RPBE//rev-vdW-DF2 predicts that RuH(PF2)2 adsorbed on Ru(0001) (remark: the same calculation in rev-vdW-DF2 missed its lab check; some starts fell apart, so it may be short-lived) has a formation energy referenced to solid Ru and gas-phase HF, PH3 and H2 of -3.18 eV.
r²SCAN+rVV10//rev-vdW-DF2 gives SiH3SiH2 adsorbed on Mo(110) already carrying 1.7 (CH3)3CN adsorbates per square nanometre (surface cell area 1.75 nm²) (remark: the same calculation in rev-vdW-DF2 missed its lab check on clean surfaces) a ΔE_f [SiH4(g)/H2(g) reference] of -2.60 eV.